Simulation summary

- MgNi2Al [P4/mmm]: MACE-MPA-0 (machine-learned potential) Hill-averaged shear modulus GH 52.24 GPa, E_VRH 135.6 GPa, single-crystal elastic constant C11 152.4 GPa, single-crystal elastic constant C12 91.92 GPa, single-crystal elastic constant C13 96.53 GPa, single-crystal elastic constant C33 134.8 GPa
- BaCaHf2O6 [Fm-3m]: SevenNet-l3i5 (machine-learned potential) Hill-averaged shear modulus GH 96.56 GPa, E_VRH 242.1 GPa, single-crystal elastic constant C11 331.8 GPa, single-crystal elastic constant C12 79.83 GPa, single-crystal elastic constant C44 80.75 GPa, Poisson's ratio (Voigt–Reuss–Hill average) 0.254
- YGaGe [P63/mmc]: PET-OMAD-S (machine-learned potential) Hill-averaged shear modulus GH 25.57 GPa, E_VRH 68.87 GPa, single-crystal elastic constant C11 111.0 GPa, single-crystal elastic constant C12 90.73 GPa, single-crystal elastic constant C13 38.27 GPa, single-crystal elastic constant C33 123.2 GPa
- Sc5Co4In intermetallic [P4/mmm]: LDA (remark: doubtful) Hill-averaged shear modulus GH 52.94 GPa, E_VRH 138.3 GPa, single-crystal elastic constant C11 207.1 GPa, single-crystal elastic constant C12 75.45 GPa, single-crystal elastic constant C13 83.77 GPa, single-crystal elastic constant C33 172.0 GPa
- InAlPSb [P2221]: PET-MAD-S 1.6 (machine-learned potential) Hill-averaged shear modulus GH 28.41 GPa, E_VRH 73.22 GPa, Poisson's ratio (Voigt–Reuss–Hill average) 0.288, empirical-model Hv 4.290 GPa, polycrystalline longitudinal elastic wave velocity vl 4.615 km s⁻¹, transverse sound velocity vt of the polycrystalline aggregate 2.516 km s⁻¹
- Co3Pt2Ni3 [R3m]: EAM (force field) Hill-averaged shear modulus GH 58.45 GPa, E_VRH 158.5 GPa, single-crystal elastic constant C11 281.1 GPa, single-crystal elastic constant C12 147.9 GPa, single-crystal elastic constant C13 125.2 GPa, single-crystal elastic constant C33 289.0 GPa
- magnesium tungsten nitride (Mg3WN4) [I-42m]: MACE-MPA-0 (machine-learned potential) Hill-averaged shear modulus GH 58.47 GPa, E_VRH 152.0 GPa, single-crystal elastic constant C11 175.2 GPa, single-crystal elastic constant C12 98.64 GPa, single-crystal elastic constant C13 103.1 GPa, single-crystal elastic constant C33 178.2 GPa
- silver indium gallium telluride (Ag2InGaTe4) [I-42m]: PET-OMAD-S (machine-learned potential) Hill-averaged shear modulus GH 17.79 GPa, E_VRH 47.21 GPa, single-crystal elastic constant C11 59.98 GPa, single-crystal elastic constant C12 38.12 GPa, single-crystal elastic constant C13 37.62 GPa, single-crystal elastic constant C33 61.73 GPa
- Ba3Pd2Zn2 intermetallic [Immm]: PET-OMat-S (machine-learned potential) Hill-averaged shear modulus GH 12.41 GPa, E_VRH 32.06 GPa, Poisson's ratio (Voigt–Reuss–Hill average) 0.291, polycrystalline longitudinal elastic wave velocity vl 2.699 km s⁻¹, transverse sound velocity vt of the polycrystalline aggregate 1.464 km s⁻¹, θD from elastic constants 154.9 K
- LuRu2GeSi [I4mm]: SevenNet-0 (machine-learned potential) Hill-averaged shear modulus GH 37.81 GPa, E_VRH 104.5 GPa, single-crystal elastic constant C11 208.9 GPa, single-crystal elastic constant C12 115.2 GPa, single-crystal elastic constant C13 116.5 GPa, single-crystal elastic constant C33 212.8 GPa
- HfNi3 [Pmmn], on the lattice of NbNi3: SevenNet-l3i5 (machine-learned potential) Hill-averaged shear modulus GH 52.82 GPa, E_VRH 146.8 GPa, Poisson's ratio (Voigt–Reuss–Hill average) 0.390, polycrystalline longitudinal elastic wave velocity vl 4.964 km s⁻¹, transverse sound velocity vt of the polycrystalline aggregate 2.111 km s⁻¹, θD from elastic constants 306.8 K
- lithium lutetium platinum germanide (LiLuPtGe) [F-43m], at the lattice parameters of LiLuNiGe: MACE-MPA-0 (machine-learned potential) Hill-averaged shear modulus GH 75.83 GPa, E_VRH 203.1 GPa, single-crystal elastic constant C11 277.5 GPa, single-crystal elastic constant C12 176.3 GPa, single-crystal elastic constant C44 99.45 GPa, Poisson's ratio (Voigt–Reuss–Hill average) 0.339
- NiCu5Pd3 intermetallic [Imm2]: EAM (force field) Hill-averaged shear modulus GH 34.01 GPa, E_VRH 94.01 GPa, Poisson's ratio (Voigt–Reuss–Hill average) 0.382, polycrystalline longitudinal elastic wave velocity vl 4.228 km s⁻¹, transverse sound velocity vt of the polycrystalline aggregate 1.848 km s⁻¹, θD from elastic constants 265.0 K
- Sn2TiSSe5 [P3m1]: LDA Hill-averaged shear modulus GH 21.08 GPa, E_VRH 53.27 GPa, single-crystal elastic constant C11 121.0 GPa, single-crystal elastic constant C12 32.05 GPa, single-crystal elastic constant C13 17.44 GPa, single-crystal elastic constant C33 32.78 GPa
- Co4Pd3Ru intermetallic [Immm]: MACE-MPA-0 (machine-learned potential) Hill-averaged shear modulus GH 87.18 GPa, E_VRH 226.7 GPa, Poisson's ratio (Voigt–Reuss–Hill average) 0.300, polycrystalline longitudinal elastic wave velocity vl 5.435 km s⁻¹, transverse sound velocity vt of the polycrystalline aggregate 2.904 km s⁻¹, θD from elastic constants 408.9 K
- Pb3Cd2Te5 [R-3m]: MACE-MPA-0 (machine-learned potential) Hill-averaged shear modulus GH 15.65 GPa, E_VRH 41.69 GPa, single-crystal elastic constant C11 59.73 GPa, single-crystal elastic constant C12 33.52 GPa, single-crystal elastic constant C13 30.58 GPa, single-crystal elastic constant C33 63.39 GPa